La3BiTe2 (P-3m1) | r2SCAN+rVV10 | unscreened plasma energy of free electrons 3.71 eV | least unscreened plasma energy over polarisations 3.36 eV | lowest plasmon 1.30 eV | width of clear window above plasmon 0.00 eV | sunlight absorbed by an opaque piece 60 % | daylight through a 10 nm film 54 %
monoclinic Ir1 Se1 Si1 (P21/c) | hybrid DFT (HSE06) | theoretical band gap 1.61 eV